Computed values

Calculations on an O vacancy near the interface of amorphous Al2O3 on amorphous InGaZn4O7 (6.4 Å into the amorphous InGaZn4O7 from interface 1, at a site bonded to 1 Ga + 1 In + 2 Zn) with HISS (remark: one site in one model; shallow levels aren't counted; a lower structure may be missing) yield a thermodynamically stable charge state with E_F at the valence band maximum of amorphous InGaZn4O7 of 2 e and a charge state of lowest formation energy at the conduction band minimum of amorphous InGaZn4O7 of 0.00 e. With HISS, we obtain for Zn substituting for Hf near the a-HfO2/a-InGaZn4O7 interface (4.7 Å into the amorphous HfO2 from interface 1, at a site bonded to 7 O) (remark: one site in one model; shallow levels aren't counted; its depth differs with its charge) a thermodynamically stable charge state with E_F at the valence band maximum of amorphous InGaZn4O7 of 0.00 e and a charge state of lowest formation energy at the conduction band minimum of amorphous InGaZn4O7 of -2 e.